amorphous In-Ga-Zn oxide (In:Ga:Zn = 2:3:1), O atom (bonded to 4 Ga; 3.78 Å from the defect) at interstitial H (charge -1; as a hydroxyl; nearest metals Ga at 2.6 Å, Ga at 2.6 Å, Ga at 2.8 Å, Ga at 3.4 Å and Zn at 3.4 Å)
functional: r2SCAN
remark: such values missed their lab check; a learned potential made the glass; it may ionize in a larger cell; metals trap two of the electrons, and in HSE06 such forms are almost never as stable as charge +1; the sign means little, as η is near 1
¹⁷O C_Q: 2.55 MHz
η_Q: 0.99